Computed values

lanthanum cerium silver oxide La7CeAg8O16 in R-3m, rhombohedral by B3LYP -> largest site-resolved magnetic moment 0.94 μ_B, μ_0M_s 0.02 T